copper(I) bromide (110)/magnesium silicon arsenide (110) heterointerface by r2SCAN+rVV10 with HSE06 band edges (remark: this method missed its lab check) → valence offset (film less substrate) 0.26 eV, conduction offset (film less substrate) 0.69 eV
indium phosphide (100)/cadmium tin arsenide (100) heterointerface, lattice match 3 by r2SCAN+rVV10 with dielectric-dependent hybrid r2SCAN band edges (remark: not checked against measurements) → valence offset (film less substrate) -0.51 eV, conduction offset (film less substrate) 0.83 eV
AlGaAs2(001) [zincblende (100)]/cadmium tin phosphide (100) heterointerface, lattice match 4 by r2SCAN+rVV10 with dielectric-dependent hybrid r2SCAN band edges (remark: not checked against measurements) → valence offset (film less substrate) 0.05 eV, conduction offset (film less substrate) 0.62 eV
P63/mmc AgCoO2(10-10) on P63/mmc AgAlO2(10-10) by r2SCAN+rVV10 with HSE06 band edges → valence offset (film less substrate) 0.00 eV, conduction offset (film less substrate) -0.08 eV
F-43m CuBr(110) on I-42d CdSiAs2(110) by hybrid DFT (HSE06) (remark: this method missed its lab check) → valence offset (film less substrate) -0.26 eV, conduction offset (film less substrate) 0.46 eV
cubic strontium zirconate (100)/praseodymium oxysulfide (0001) heterointerface by r2SCAN+rVV10 with HSE06 band edges (remark: 4f levels left out) → valence offset (film less substrate) -0.54 eV, conduction offset (film less substrate) 0.43 eV
I-42d ZnGeAs2(110) on I-42d ZnGeP2(110) by r2SCAN+rVV10 (remark: not checked against measurements) → valence offset (film less substrate) 0.38 eV, conduction offset (film less substrate) -0.42 eV
tetragonal zirconia(100)/copper aluminum disulfide (110) heterointerface by r2SCAN+rVV10 with HSE06 band edges → valence offset (film less substrate) -3.46 eV, conduction offset (film less substrate) -0.90 eV
R3m MoS2(0001) on Fm-3m GeTe(111) by r2SCAN+rVV10 with HSE06 band edges → valence offset (film less substrate) -1.10 eV, conduction offset (film less substrate) 0.03 eV
indium antimonide (110)/hexagonal cadmium sulfide (11-20) heterointerface by r2SCAN+rVV10 with HSE06 band edges → valence offset (film less substrate) 1.73 eV, conduction offset (film less substrate) -0.37 eV
Cmcm InVO4(011) on C2/m Al2O3(100) by r2SCAN+rVV10 with HSE06 band edges → valence offset (film less substrate) -0.87 eV, conduction offset (film less substrate) -2.86 eV
barium tritelluride (101)/barium orthotitanate (001) heterointerface by r2SCAN+rVV10 with HSE06 band edges → valence offset (film less substrate) 2.11 eV, conduction offset (film less substrate) -2.27 eV
orthorhombic barium titanate (010)/aluminum titanate (010) heterointerface by r2SCAN+rVV10 with HSE06 band edges → valence offset (film less substrate) 0.40 eV, conduction offset (film less substrate) -0.81 eV
strontium cyanamide (11-20)/zinc cyanamide (110) heterointerface by r2SCAN+rVV10 with HSE06 band edges → valence offset (film less substrate) 0.63 eV, conduction offset (film less substrate) 0.12 eV
P4/nmm BiOF(001) on Pnna GeAsSe(001) by r2SCAN+rVV10 with HSE06 band edges → valence offset (film less substrate) -1.19 eV
arsenic trisulfide (010)/ruthenium monosilicide (110) heterointerface by r2SCAN+rVV10 with HSE06 band edges → valence offset (film less substrate) -0.90 eV, conduction offset (film less substrate) 1.11 eV
copper(I) bromide (110)/lithium sulfide (110) heterointerface by r2SCAN+rVV10 with HSE06 band edges → valence offset (film less substrate) 1.16 eV, conduction offset (film less substrate) -0.98 eV
K2PtS2(011)/lead sulfide (100) heterointerface by r2SCAN+rVV10 with HSE06 band edges → valence offset (film less substrate) -0.28 eV
P21/m HfS3(001) on Pca21 ZrO2(110) by r2SCAN+rVV10 with HSE06 band edges → valence offset (film less substrate) -0.14 eV, conduction offset (film less substrate) -3.70 eV
silica(110) (I-42d)/AlInN2(010) [wurtzite (10-10)] heterointerface by r2SCAN+rVV10 with HSE06 band edges → valence offset (film less substrate) -2.71 eV, conduction offset (film less substrate) 2.60 eV
P3121 Se(10-10) on P63/mmc WSe2(0001) by r2SCAN+rVV10 with HSE06 band edges → valence offset (film less substrate) -0.25 eV, conduction offset (film less substrate) -0.09 eV
silver indium sulfide (101)/cadmium tin phosphide (101) heterointerface, lattice match 2 by r2SCAN+rVV10 with HSE06 band edges (remark: this method missed its lab check) → valence offset (film less substrate) -0.52 eV, conduction offset (film less substrate) -0.27 eV
I-42d ZnSiAs2(110) on F-43m CuBr(110) by r2SCAN+rVV10 with dielectric-dependent hybrid r2SCAN band edges (remark: this method missed its lab check) → valence offset (film less substrate) 0.72 eV, conduction offset (film less substrate) -0.18 eV
Fm-3m SrO(100) on Pca21 ZrO2(100) by r2SCAN+rVV10 with HSE06 band edges → valence offset (film less substrate) 0.85 eV, conduction offset (film less substrate) 0.13 eV
zinc tin phosphide (100)/InGaAs2(001) [zincblende (100)] heterointerface by r2SCAN+rVV10 with HSE06 band edges (remark: not checked against measurements) → valence offset (film less substrate) -0.32 eV, conduction offset (film less substrate) 0.84 eV
Pbam Pb3O4(100) on P-3m1 CaZn2P2(0001) by r2SCAN+rVV10 with HSE06 band edges → valence offset (film less substrate) -1.61 eV, conduction offset (film less substrate) -1.36 eV
copper indium telluride (001)/cadmium tin arsenide (100) heterointerface, lattice match 2 by hybrid DFT (HSE06) (remark: not checked against measurements) → valence offset (film less substrate) 0.55 eV, conduction offset (film less substrate) 1.20 eV
zirconium silicate (110)/tellurium dioxide (101) heterointerface by r2SCAN+rVV10 with HSE06 band edges → valence offset (film less substrate) -1.35 eV, conduction offset (film less substrate) 1.01 eV
calcium chloride (100)/rhombohedral copper aluminum oxide (01-12) heterointerface by r2SCAN+rVV10 with HSE06 band edges → valence offset (film less substrate) -2.21 eV, conduction offset (film less substrate) 1.34 eV
F-43m BeS(100) on P42/nmc Zn3P2(001) by r2SCAN+rVV10 with HSE06 band edges → valence offset (film less substrate) -2.40 eV, conduction offset (film less substrate) 0.51 eV
trigonal germanium dioxide (10-10)/monoclinic HZO(10-2) [ferroelectric hafnia (210)] heterointerface by r2SCAN+rVV10 with HSE06 band edges → valence offset (film less substrate) -0.72 eV, conduction offset (film less substrate) -1.01 eV
monoclinic gallium oxide (100)/zinc tin arsenide (100) heterointerface by r2SCAN+rVV10 with HSE06 band edges → valence offset (film less substrate) -3.49 eV, conduction offset (film less substrate) 0.03 eV